{"formula": "HgGeSb2", "sg": "I-42d", "xc": "DFT-r2SCAN", "mass density [g/cc]": 6.80, "decomposition energy ΔE_d (compound minus competing phases) [meV atom⁻¹]": 70, "E_coh per atom [eV/atom]": 2.29, "electronic DOS g(E_F) [per eV per atom]": 0.03}